Within scalar-relativistic CCSD(T), a neutral Pd atom interacting with a neutral In atom in vacuum (lowest-energy state found, with respect to the isolated atoms) (remark: not checked against measurements) is found to have an interaction energy (1.5 Å apart) of 27.60 eV, an interaction energy (1.6 Å apart) of 16.66 eV, an interaction energy (1.8 Å apart) of 4.989 eV, an interaction energy (2 Å apart) of 0.217 eV and an interaction energy (2.2 Å apart) of -1.563 eV. Within r²SCAN+rVV10, CF adsorbed on bare NiSi(010), in the setting Pnma, whose b is the shortest axis (coverage 0.89 per nm², intact) (remark: the thin slab distorts; the surface is metastable, as it has a lower form; a bond of the surface opens) is found to have a net Bader charge on the adsorbate of -1.61 e, a work function change on adsorption of 0.33 eV and a magnitude of the adsorbate's Hirshfeld spin moment of 0.00 μB.